Computed values

| crystal | symmetry | case | theory | remark | result |
|---|---|---|---|---|---|
| the reaction HCO* → CH* + O* on Si-terminated PtSi(011) (axes b < a < c) | - | - | harmonic transition-state theory on optB88-vdW//rev-vdW-DF2 | the same calculation in rev-vdW-DF2 missed its lab check on barriers; the surface itself rearranges | log10 of the reverse rate coefficient in s⁻¹ per surface site at 300 °C, for unit coverages of the reacting species 3.1 |
| monoclinic (P21/c) HfO2 with Ti on 6.25% of the cation sites | - | stress-free, one quasi-random Hf30Ti2O64 cell | HSE06 | not checked against measurements | tr(ε_∞)/3 4.36 |
| amorphous multicomponent oxide with In, Ga and Zn cations in a mole ratio of 1:1:4 | - | O atom (bonded to 1 Ga and 2 Zn; 1.90 Å from the defect) at interstitial H (charge +1; as a hydroxyl; nearest metals Zn at 2.5 Å, Zn at 2.5 Å, Zn at 2.6 Å, Zn at 2.7 Å and Ga at 3.2 Å) | r²SCAN | such values missed their lab check; a learned potential made the glass | ¹⁷O quadrupole coupling C_Q (eQV_zz/h) 2.85 MHz; electric field gradient asymmetry parameter 0.48 |
| one Na atom on free-standing monolayer 1H-MoS2 with a 21.8° tilt boundary of pentagons and heptagons, with S-S bonds | - | - | r2SCAN+rVV10 | not checked against measurements | through-plane migration barrier across the sheet from the landing site 3.37 eV |
| bare W(110) surface | - | one impact of a neutral 25 eV F atom, incident along the normal, on a line that passes 0.87 Å from W at the top and 0.84 Å from W 2.1 Å below the top, slab at 0 K, at the moment of the greatest force on the projectile | PBEsol on r2SCAN geometries | not checked against measurements; one trajectory, not a mean | P.E. w.r.t. the resting slab and a non-interacting projectile 11.99 eV |
| ruthenium (Ru) | P63/mmc, no. 194 | pair of substitutional titanium atoms on the Ru sublattice, 96-site supercell, 5.06 Å apart, on lattice sites 5.06 Å apart, sharing 1 host neighbour | r²SCAN | this method missed its lab check on indium's pairs in Cu and Ag | binding energy E_b (positive values indicate an attractive interaction) -0.012 eV |
| amorphous MoO3 with 4.1 OH/nm² (model of the native oxide on Mo) | - | tricarbonyl(trimethylenemethane)ruthenium adsorbed on a full inhibitor layer of acetic acid (bound by AcOH + OH* → C2H3O2* + H2O; 4.1 per nm²), less one molecule per cell,, 1.46 nm² cell, gas at 10 Pa | transition-state theory on r2SCAN+rVV10 | not checked against measurements; a structure isn't fully relaxed; one patch of a glass that a learned potential made; the reference layer relaxed to a lower form; with estimated vibrations | log10 of the equilibrium fractional coverage of the molecular (non-dissociated) precursor state at 250 °C, ignoring its reactions -8.9 |
| low quartz (silica) | - | B_{Si}, charge 0, spin 1/2, about C1 symmetry, nucleus: Si with 4 O at 1.61 to 1.62 Å, 4.18 Å from the atom with the most spin | HSE06 | the isotropic part lacks core polarization | ²⁹Si HFC A_xx (principal value of smallest magnitude) 0.72 MHz; median-magnitude eigenvalue of A(²⁹Si) 1.24 MHz; largest-magnitude principal component of A(²⁹Si) 1.26 MHz |
| amorphous InGaZnO4 with a low mass density of 4.75 g cm⁻³ | - | Ga atom (bonded to 5 O; 3.59 Å from the defect) at an O vacancy holding one H (charge +1; as H on metal; the missing O was bonded to 1 Ga and 3 Zn; nearest metals Ga at 1.7 Å, Zn at 2.0 Å, Zn at 2.3 Å, Zn at 2.6 Å and Ga at 3.8 Å) | HSE06 on r2SCAN geometries | such values missed their lab check; a learned potential made the glass | ⁷¹Ga quadrupolar coupling constant C_Q -11.2 MHz |
| the gas-phase reaction ScCl2(OtBu) → ScCl2 + OtBu | - | - | ωB97M(2)//PBE0-D3(BJ) | not checked against measurements | ΔH_diss(298 K) of the bond 504.6 kJ/mol |
| monoclinic HfO2 | P21/c | interstitial B, charge -2, spin 1/2, about C1 symmetry, nucleus: B with 1 O at 1.48 Å and 5 Hf at 2.26 to 2.83 Å, part of the defect and with the most spin | HSE06 | this charge is never the stable one | ¹¹B nuclear quadrupole coupling eQV_zz/h -2.38 MHz; asymmetry parameter η 0.53; spin-up minus spin-down electron count in the atom's Voronoi cell 0.443 electrons; N_s↑ − N_s↓ in the atom's PAW sphere 0.013 electrons; net p-electron spin within the atom's projector augmented-wave sphere 0.204 electrons |
| first transition state in the aqueous cleavage of the Si-N bond of SiH3-NHSiH3 (a cluster model of hydrogen-rich nitride or polysilazane) by water (helped by H3PO4) | - | 3 further explicit waters, etchant at 1 mol/L, associative path; at this point: Si-O forms | ωB97M-V/SMD//B3LYP-D4 | - | WBI(Si–N_leaving) 0.61; intrinsic atomic orbital partial charge on the central silicon atom 0.91 e; leaving N atom charge (IAO) -0.95 e; Wiberg bond index (WBI) for the incipient Si–O bond 0.09 |
| R3m phase of InGaZnO4 with silicon impurities occupying 6.25% of the zinc lattice sites (7.7×10²⁰ per cm³) | - | crystal with Ga and Zn in separate layers, periodic array of neutral dopants, at the undoped r2SCAN lattice, site symmetry m, no spin-orbit coupling | LAK on r2SCAN geometries | not checked against measurements | zone-folding-corrected Fermi velocity ratio v_F(doped)/v_F(undoped band) 1; spectral weight of the unfolded band at the Fermi surface 98 %; contribution of silicon orbitals to the band on the Fermi surface (FS) 0.3 %; wavefunction weight of the undoped band on the replaced atom at k_F 0.5 % |
| C | Fd-3m | interstitial Ni | r²SCAN | - | QTAIM charge of the Ni atom with the defect in the +1 charge state 0.68 e; QTAIM charge of the Ni atom with the defect in the 0 charge state 0.61 e |
| first transition state in the aqueous cleavage of the Si-O bond of Si(OH)2F-OSiH3 (a cluster model of SiO2) by HF with H3PO4 | - | 3 further explicit waters, etchant at 1 mol/L, its parts already together, associative path; at this point: Si-F forms | ωB97M-V/SMD//B3LYP-D4 | - | WBI(Si–O_leaving) 0.76; intrinsic atomic orbital partial charge on the central silicon atom 1.98 e; leaving O atom charge (IAO) -1.01 e; Wiberg bond index (WBI) for the incipient Si–F bond 0.15 |
| wurtzite GaN in which Mg replaces 4.17% of the cations and O replaces 4.17% of the anions | - | stress-free, one quasi-random Ga46Mg2N46O2 cell | r2SCAN+rVV10 | - | average effective coordination number of O 4.0; mean bond distance of O to its bonded neighbours 2.000 Å |
| amorphous multicomponent oxide with In, Ga and Zn cations in a mole ratio of 4:2:3 | - | O atom (bonded to 3 In and 1 Zn; 3.65 Å from the defect) at an O vacancy (charge +2; the missing O was bonded to 2 In, 1 Ga and 1 Zn; nearest metals Zn at 2.0 Å, In at 2.2 Å, Ga at 2.3 Å, In at 2.6 Å and Zn at 3.1 Å) | HSE06 on r2SCAN geometries | such values missed their lab check; a learned potential made the glass | ¹⁷O quadrupole coupling C_Q (eQV_zz/h) 1.41 MHz |
| perovskite-type SrTiO3/CaHfO3 superlattice with (001) interfaces | - | 1 and 1 cation planes in turn, stress-free, space group Pc, pseudocubic axes a ≤ b | LDA | not checked against measurements | cell length a 3.914 Å; lattice parameter b 3.914 Å; c 3.901 Å; formula unit volume V_fu 59.74 Å^3; avg. ∠M–X–M (X = anion linking MX₆ octahedra) 154.4 degrees; greatest deviation of any interaxial angle from 90° 0.6 degrees |
| rhombohedral lanthanum aluminate | R-3c, no. 167 | nearest-neighbor v_{La}–N_{O} pair, charge +2, C1 symmetry, local vibrational mode: the 2nd highest of 3 found about its light atoms, an asymmetric O-N-O stretch | HSE06 at r2SCAN's lattice | its lab check passed, but had no case like this; the structure may be metastable in r2SCAN; further local modes may be missing | vibrational frequency in the harmonic approximation 1239 1/cm |
| PtAg3 | Pm-3m | r2SCAN structure | HSE06 | - | mean Fermi velocity v_F 12.7 ×10⁵ m/s |
| hydroxylated monoclinic ZrO2(-111), with 4.5 bridging OH per nm² | - | N atom (in C7H11HfN; bonded to 2 C and Hf, and to Zr of the surface) of the adsorbed product of the step O-H* + O-Hf(C5H5)(NMe2)2* → (O)2Hf(C5H5)(NMe2)* + HNMe2 (earlier: HfCp(NMe2)3 binds at O-H and loses NMe2 as HNMe2), coverage 0.75 per nm² | PBEsol ΔSCF on r2SCAN+rVV10 geometries | not checked against measurements; the product may have lower forms | N 1s binding energy shift vs. N bound to 2 C and Hf in HfCp(NMe2)3 vapor -0.15 eV |
| zircon (ZrSiO4) | - | Cu_{i}, with the pure elements as reservoirs | rev-vdW-DF2 with HSE06 band edges | a lower state may be missing; not checked against measurements | ΔH_f (E_F = E_VBM + E_g/2) 2.85 eV; stable charge state q at midgap E_F 1 e |
| bare MgO(100) | - | C atom (in C2H3O2; bonded to 3 H and C) of reacted acetic acid (split into C2H3O2 (on Mg) and H (on O)), coverage 0.71 per nm² | r2SCAN ΔSCF on r2SCAN+rVV10 geometries | other products may be lower | C 1s binding energy (referenced to the vacuum level of the adsorbate-free surface, calibrated to one measured line) 289.85 eV |
| K adatom on a free-standing 1H-MoSe2 monolayer containing a single top-layer Se vacancy | - | where it lands from above, in a periodic sheet of 80 atoms | r2SCAN+rVV10 | - | top filled electronic level, measured from the vacuum level on the side where the atom sits -4.40 eV; LUMO level, with the atom-side vacuum level as zero -3.77 eV |